Computed values

HSE06 hybrid DFT predicts that a C dangling bond (backed by three Si, a C adatom on the hollow site) near the interface of SiO2 on the polar faces of 4H-SiC (model 3) (0.4 Å into the amorphous SiO2 from interface 1, the Si face, (0001), of 4H-SiC against SiO2) (remark: one site in one model; this method missed its lab check) has an optical transition level for charge +1 → 0 above EV of 4H-SiC of 0.68 eV, a Franck-Condon relaxation energy in charge state 0 after the vertical transition from +1 of 0.52 eV, an optical transition level for charge 0 → +1 above EV of 4H-SiC of -0.26 eV, a Franck-Condon relaxation energy in charge state +1 after the vertical transition from 0 of 0.41 eV and a mass-weighted displacement ΔQ between charge states +1 and 0 of 1.1 amu^½ Å.

r2SCAN meta-GGA predicts that a Zn atom (bonded to 4 O; 2.35 Å from the defect) at interstitial H (charge -1; as a hydroxyl; nearest metals Ga at 2.3 Å, Zn at 2.4 Å, Ga at 2.7 Å, Ga at 2.8 Å and Zn at 2.9 Å) in amorphous Ga-Zn-O with Ga:Zn = 1:2 (remark: not checked against measurements; a learned potential made the glass; metals trap two of the electrons, and in HSE06 such forms are almost never as stable as charge +1; without the cell's charged background, about 0.2 eV higher per unit of positive charge; with the core hole its sign may differ) has an initial-state zinc 1s core-electron binding energy minus its mean value in the film without defects of 0.15 eV and a ΔEB(Zn 1s, initial state) with respect to the same site in the defect-free cell of 0.20 eV.

DFT-LDA predicts that Pca2₁ HfO₂ with 18.8% La on cation sites, compensated by vacancies on 4.69% of O sites (stress-free, one quasi-random Hf26La6O61 cell) (remark: the polar phase is strongly distorted) has a mean strain-clamped static permittivity, electronic plus ionic of 23.0, a κ along the long axis a (static, fixed strain) of 22.2, a κ along b (static, fixed strain) of 22.8 and an εcc(0) at fixed strain, c being the polar axis of 24.0.

DD-r²SCAN gives Al on C's site next to interstitial H in C in Fd-3m (in its lowest form at each charge) (remark: the pair may not be bound) a defect relaxation volume in charge state -1 at EF = E_VBM of 15.0 Å³, a relaxation volume in charge state -1 with the Fermi level at the conduction band minimum of 14.2 Å³, a lower bound over defect orientations of the formation energy change per unit tensile biaxial strain in the (001) plane, charge -1, Fermi level at VBM of -836 meV/%, a maximum dE_f/dε over defect orientations for biaxial tensile strain in the (001) plane, q = -1, EF at the VBM of -687 meV/%, a strain derivative of the defect formation energy for uniaxial stress along [110] (tensile strain positive), charge state -1, EF at the VBM, minimum over defect orientations of -530 meV/% and a max. dE_f/dε over orientations (uniaxial stress ∥ [110], tensile ε > 0, q = -1, EF = E_VBM) of -292 meV/%.

r2SCAN meta-GGA predicts that the oxygen self-interstitial next to the oxygen self-interstitial (Oᵢ–Oᵢ) in bixbyite In₂O₃ in Ia-3 (charge 0, C1 symmetry, local vibrational mode: the 2nd highest of 2, mainly a stretch of O-O) (remark: its lab check passed, but had no case like this) has a ¹⁶O → ¹⁸O isotope shift of the harmonic frequency (both defect O atoms substituted) of -25.2 cm-1 and a harmonic ¹⁶O → ¹⁸O isotope shift for an O atom 1.49 Å from the defect O atom of -25.9 cm-1.

B2GP-PLYP-D3(BJ)//ωB97X-D3(BJ) predicts that the gas-phase dissociative electron attachment e⁻ + GeH2(OMe)2 → GeH(OMe)2 + H⁻ (remark: not checked against measurements) has a thermochemical threshold Eth(0 K) of 2.94 eV.

HISS gives rhodium replacing silicon (RhSi) in beta-Si₃N₄ in P6₃/m (net spin 2 μB at charge -1 and 3 μB at charge -2) (remark: such values missed their lab check) a vertical emission energy for radiative electron capture at charge state -1 of 2.15 eV, a vertical excitation energy from the defect level to the CBM, initial charge state -2 of 3.94 eV, a vertical emission energy for recombination of a valence band hole with the defect in charge state -2 of 2.69 eV and an E_opt (vertical), hole photoionization to the valence band from charge -1 of 4.48 eV.

transition-state theory on HSE06-D3(BJ)//r²SCAN+rVV10 (no better than guessing on published processes) gives the initial uptake of MoCl5 after the inhibitor acetic acid (100 Pa; a full layer wherever it stays) on Cu₂O(100) model of Cu native oxide with 5.6 bridging OH nm⁻² compared with amorphous SiO₂ with 4.1 OH nm⁻² (precursor at 10 Pa) (remark: r2SCAN+rVV10 missed its lab check on sticking probabilities; first steps on ideal surfaces, not a film's selectivity; one patch of a glass that a learned potential made; the limits are for a further step that takes 1 s or no time; the slab has a lower form; this approach missed its lab check on selectivity; uptake on oxidised Cu is rough) a lower end of the estimated range of log10 of the oxidised Cu versus SiO₂ uptake-rate ratio at 250 °C of 3.9 and an upper limit of log10 of the uptake rate on oxidized Cu over that on SiO₂ at 250 °C of 13.2.

HSE06 + one-dimensional multiphonon theory predicts that silicon replacing nitrogen (SiN) in AlN (net spin 2 μB at charge +3 and 3 μB at charge +2) (remark: one charge is never the lowest (negative U); the spin is unsure; a lower electronic state was found; one vibration describes it poorly; other routes probably dominate; depends on where the coupling is taken; such values missed their lab check badly, and real capture can be far faster) has a σn(T = 300 K) for direct multiphonon capture of an electron at a defect of charge +3 of 2.4e-23 cm², a σn(T = 150 K) for direct multiphonon capture of an electron at a defect of charge +3 of 2.8e-23 cm², a σn(T = 450 K) for direct multiphonon capture of an electron at a defect of charge +3 of 4.2e-23 cm², an electron capture coefficient Cn at 300 K by direct multiphonon capture, initial charge state +3 of 5e-16 cm³/s and an Ea of the electron capture cross section around 300 K, defect initially in charge state +3 of 0.02 eV.

PBEsol on r²SCAN+rVV10 geometries gives perovskite SrTiO3 with 1 Hf for Ti in 4 formula units ((111) film at 0% biaxial strain, space group P1, pseudocubic axes a ≤ b ≤ c) (remark: this method missed its lab check; for one orientation of the dopants) an electronic dielectric constant along a of 5.60, an optical dielectric constant along the b axis of 5.61 and a clamped-ion dielectric constant in the c direction of 5.50.

r²SCAN with a full core hole gives an O atom (neighbours Ga at 1.82 Å (which has 4 O), Zn at 1.89 Å (4 O), Zn at 1.94 Å (4 O)) in a-In–Ga–Zn–O with cation ratio In:Ga:Zn = 1:1:4 (defect-free, quenched sample 4, 1 eV broadening, energy scale calibrated to ZnO's measured peak) (remark: such values missed their lab check; a learned potential made the glass) an onset energy of the oxygen K-edge NEXAFS spectrum at the 0.25 Mb level of 532.10 eV, an O K-edge XAS centroid (528–548 eV) of 538.77 eV, an O K-edge XAS peak position (1st of 2 peaks) of 536.7 eV and an energy of the 2nd of 2 peaks in the O K-edge XANES of 539.1 eV.

DD-PBE0 predicts that a single N-for-O substitution in an amorphous oxide with cation composition In:Ga:Zn = 3:1:2 (at an O site originally bonded to Ga at 1.88 Å, Zn at 2.01 Å, In at 2.10 Å, In at 2.16 Å, Fermi level at the conduction band minimum, against ½N2 and ½O2) (remark: a learned potential made the glass; not checked against measurements, and a related check on crystals missed; a single hole may be bound too weakly; one site in one model; may include the glass's own relaxation) has an energy required to form the defect in charge state 0 of 4.70 eV.

harmonic transition-state theory on RPBE//rev-vdW-DF2 gives the dissociation of Ru(acac)3* into Ru(acac)2* and acac* on Ru(0001) with 5.0 preadsorbed H atoms per nm² (1.59 nm² cell, acac: acetylacetonate) (remark: the search may have missed a lower arrangement of the layer; any barrier to entering the layer is left out; DFT didn't follow the whole path; may be too fast, as any rise to the separated fragments isn't counted) a base-10 logarithm of the reaction probability per incident gas molecule at 300 °C, if not blocked by the layer of -24.4.

harmonic transition-state theory on RPBE//rev-vdW-DF2 predicts that the reaction Pt(MeCp)(CH3)3* → Pt(MeCp)(CH2)(CH3)2* + H* on Pt(111) (remark: the reactant is unbound in this method, so this means little) has a lg(k_fwd/s⁻¹) at 200 °C of 5.5, a lg(k_fwd/s⁻¹) at 300 °C of 6.8 and a lg(k_fwd/s⁻¹) at 400 °C of 7.7.

optB88-vdW//r²SCAN+rVV10 gives H2 adsorbed on bare Cu(100) surface (1.01 nm² cell) (remark: not checked against measurements) a molecular adsorption energy (negative if bound) of 0.08 eV.

HSE06-D3(BJ)//r²SCAN+rVV10 predicts that a neutral Mg atom on Ga's site in hydrogen-terminated GaN(0001) surface (H on three top atoms in four, 1.05 nm² cell) (remark: r2SCAN+rVV10 missed its lab check; includes a rearrangement of the surface; other bonds change too; the polar slab has an unscreened field) has a segregation energy from the fifth atomic layer to the top atomic layer (a covered site) (negative if favourable) of -1.26 eV.

ωB97X-D3(BJ) gives the gas-phase ligand exchange via proton transfer MoCl₅ + CH₃CH(CH₃)OH → Mo(CH₃CH(CH₃)O)Cl₄ + HCl a Mo-O bond length in the first product (bond formed by the reaction) of 1.75 Å, a Mayer bond order between the newly bonded Mo and O atoms in the first product of 1.22, a net atomic charge of Mo in the first product by Hirshfeld partitioning of 0.71 e, a d(H–Cl) of the new bond in the second product of 1.28 Å and a Mayer's bond order for the new hydrogen-chlorine bond in the second-listed product of 0.99.

r²SCAN on HSE06 geometries predicts that a hafnium–oxygen divacancy (VHf–VO) in orthorhombic HfO₂ in Pca2₁ (charge -1, spin 1/2, on the O site with 3 Hf at a mean 2.10 Å, about C1 symmetry, nucleus: Hf with 7 O at 2.06 to 2.25 Å, 3.79 Å from the atom with the most spin) (remark: this charge is never the stable one; the electron may be partly the host's own) has an atomic spin population (Voronoi partitioning) of 0.003 electrons.

rev-vdW-DF2 predicts that AlCpCl adsorbed on Al-terminated θ-CuAl2(001) has a sum of net atomic Bader charges over the adsorbate of -0.65 e, an adsorbate-induced work function change, one adsorbate per 1.46 nm² of -0.19 eV and a highest harmonic vibrational frequency of the adsorbate of 3153 cm-1.

r²SCAN + transition-state theory with r²SCAN vibrations predicts that a surface Sc vacancy on Sc/Si-terminated ScSi(010) (CrB structure) (ideal cut, lowest-energy termination) (remark: this method missed its lab check on pure metals' adatoms; uses lower magnetic states in which it wasn't relaxed) has a log10 of the defect diffusion coefficient in cm²/s at 300 °C perpendicular to [001] of -29.2, a decimal logarithm of the thickness-weighted surface mass diffusivity δD in cm³/s at 100 °C, across [001], in the stoichiometric crystal of -59.9, a decimal logarithm of the thickness-weighted surface mass diffusivity δD in cm³/s at 300 °C, across [001], in the stoichiometric crystal of -42.2 and a decimal logarithm of the thickness-weighted surface mass diffusivity δD in cm³/s at 400 °C, across [001], in the stoichiometric crystal of -37.3.

r2SCAN meta-GGA predicts that interstitial nitrogen in the asymmetric Σ75 52.2° grain boundary (3 -4 0)/(2 -11 10) of body-centred cubic molybdenum (site ranked 76 of 147 from the most stable by a learned potential, 0.67 solute atoms per nm²) (remark: not checked against measurements) has a binding energy relative to the solute's most stable bulk Mo site, negative when bound of -0.96 eV.

r²SCAN+rVV10 predicts that the reaction Ru(chd)(CO)3 → Ru(chd)(CO)2* + CO (Ru(chd)(CO)3 = tricarbonyl(1,3-cyclohexadiene)ruthenium) at a full inhibitor layer of bis(dimethylamino)dimethylsilane (bound by SiMe2(NMe2)2 + H* → SiC4H12N* + C2H7N; 2.1 per nm²), less one molecule per cell, on amorphous SiO₂ surface bearing 4.1 OH groups per nm² (1.45 nm² cell) (remark: one patch of a glass that a learned potential made; the reference layer relaxed to a lower form; the slab has a lower form) has a r‡(Ru–O) for the reacting atoms of 3.10 Å and a r‡(Ru–C) for the reacting atoms of 3.37 Å.

ωB97M-V//ωB97X-D3(BJ) gives the gas-phase dissociation NEt3⁺ → CH3CH2N(CH2)CH2CH3⁺ + CH3 (parent molecule: triethylamine) (remark: not checked against measurements) an energy change on dissociation at 0 K of 1.28 eV.

ωB97X-D3(BJ) gives the reactant complex of the gas-phase oxidative addition Ru(CH2CHCHCH2)(CO)2 + NH3 → RuH(CH2CHCHCH2)(NH2)(CO)2 (singlet) an interatomic distance R(N-H) for the bond cleaved during the reaction of 1.01 Å, a Mayer bond order of the N–H bond broken in the reaction of 0.97, a distance between the Ru and N atoms that become bonded in the reaction of 2.23 Å, a Mayer bond order of the new Ru–N bond made by the reaction of 0.35, a distance between the Ru and H atoms that become bonded in the reaction of 2.73 Å and a Mayer bond order of the new Ru–H bond made by the reaction of 0.00.